Within ωB97X-D3(BJ), gaseous MgF⁻ (singlet, anion of: magnesium monofluoride) is found to have a Hirshfeld partial charge on magnesium of -0.48 e and a Hirshfeld partial charge on fluorine of -0.52 e.